DFT results

Task: estimate the RPBE on rescaled rev-vdW-DF2 geometries result for Ru substituting for one Si atom in the outermost layer of the Si/Ti-terminated C54-TiSi₂(131) surface (axes a < b < c) (remark: the same calculation in rev-vdW-DF2 missed its lab check on pure metals).
Answer: substitution energy (Ru taken from solid Ru, Si returned to solid Si) 0.88 eV and segregation energy (from the like site 4.6 Å deep, negative if this site is favored) -0.43 eV

Q: What does RPBE on rescaled rev-vdW-DF2 geometries give for Hf in place of one Ti atom 0.4 Å below the Si/Ti-terminated TiSi(210) surface (axes b < c < a) (remark: the same calculation in rev-vdW-DF2 missed its lab check on pure metals)?
A: The substitution energy (Hf taken from solid Hf, Ti returned to solid Ti) is 0.10 eV and the segregation energy (from the like site 5.1 Å deep, negative if this site is favored) is 0.01 eV.